Simulation summary

Formula	Symmetry	System	Theory	Remark	Surface energy [J m⁻²]
LuNiSi3(1 3 1)	Cmmm	no spin	DFT-r2SCAN	-	1.44
Th3Pa	Pm-3m	(111) surface	DFT-PBE	-	1.17
SrNiN	P42/mmc	(100) surface, no spin	DFT-r2SCAN	-	1.33
WOSe2(0 0 1)	Cmme	-	r2SCAN+rVV10	-	0.08
CsCl-type TlBr(2 1 1)	Pm-3m	-	r2SCAN+rVV10	-	0.30
ZrNiSn half-Heusler(1 0 0)	-	no spin	r2SCAN+rVV10	-	2.21
LaAlSi3	I4mm	(100) surface	DFT-r2SCAN	-	0.58
AuInGa	F-43m	(110) surface	r2SCAN+rVV10	-	0.93
Zr2Al5Sn(1 1 0)	P4/mmm	-	DFT-r2SCAN	-	1.47
PbMg2I6(0001)	P-3m1	another cut	r2SCAN+rVV10	-	0.10
MgI(0001)	P-3m1	-	r2SCAN+rVV10	-	0.09
IrPtSi3(0 0 1)	Pnma	-	DFT-r2SCAN	-	1.68
YMgGeI(10-12)	P3m1	-	DFT-r2SCAN	-	0.41
NaBaP(10-10)	P-62m	-	r2SCAN+rVV10	-	0.75
YPd(0 1 0)	Cmcm	-	DFT-r2SCAN	-	1.04
BaPd2Si(1 1 0)	Pnma	-	DFT-r2SCAN	perhaps lowered by a distortion	0.44
SrLaNi2N2	P-4m2	(102) surface	DFT-r2SCAN	-	1.23
HfIrSn(20-21)	P-62m	-	DFT-r2SCAN	-	1.52
δ-TiH2(1 1 1)	Fm-3m	-	r2SCAN+rVV10	-	1.57
CsSi2(NH)(NH2)N2(0 0 1)	P21	-	r2SCAN+rVV10	-	0.26
CsZr2P3	P-3m1	(0001) surface, another cut	r2SCAN+rVV10	-	1.07
ThTe2(21-30)	P63/m	-	r2SCAN+rVV10	-	0.47
BaCo2Ge2	I4/mmm	(001) surface	DFT-r2SCAN	-	0.82
KLaBe4N4(0 0 1)	P4/nbm	another cut	r2SCAN+rVV10	may be polar	1.01
ZrRhGe(0 0 1)	Pnma	-	r2SCAN+rVV10	-	2.37
YbNi2B2C(1 1 4)	I4/mmm	no spin	DFT-r2SCAN	-	2.14
Pd8P	Cmmm	(131) surface	DFT-r2SCAN	-	1.56
Sr2La7In3N3(1 3 0)	Cmmm	-	DFT-PBE	-	0.72
In3SnCl5(1 1 0)	Pc	-	r2SCAN+rVV10	-	0.18
CoRhO3(1 1 0)	Pna21	no spin	DFT-r2SCAN	may be polar	2.32
Be2(BO3)(OH)	P21	(0 0 1) facet	r2SCAN+rVV10	-	0.87
D022 NbNi3(1 1 0)	-	no spin	r2SCAN+rVV10	-	3.15